orthorhombic intermetallic Fe₅CoPt₄ (No. 47) by vdW-DF2 (remark: doubtful: it includes the strain energy of another functional's geometry) → energy of formation -0.01 eV/atom
orthorhombic RbHS (No. 63) by hybrid DFT (HSE06) → energy of formation -0.84 eV/atom; vs expt.: RbHS (R-3m): formation enthalpy = -62.4 kcal/mol (298 K)